Task: estimate the transition-state theory on r2SCAN+rVV10 result for the reaction [C6H5O]* + MoCl5 → Cl* + [C6H5O]MoCl4 at a full inhibitor layer of phenol (bound by phenol → C6H5O* + H*; 1.7 per nm²), less one molecule per cell, on amorphous Si3N4 with 4.3 NH2 and 4.3 NH per nm² (1.16 nm² cell, gas at 10 Pa) (remark: not checked against measurements; from a constrained structure, not a true saddle; its edge-sharing tetrahedra may be unusually reactive; its electronic state is in doubt; one patch of a glass that a learned potential made; the slab has a lower form; with estimated vibrations).
Answer: log10 of the prefactor of the reaction from the adsorbed state in s⁻¹ at 400 °C 13.2 and log10 of the forward rate constant from the adsorbed state (s⁻¹) at 400 °C -5.7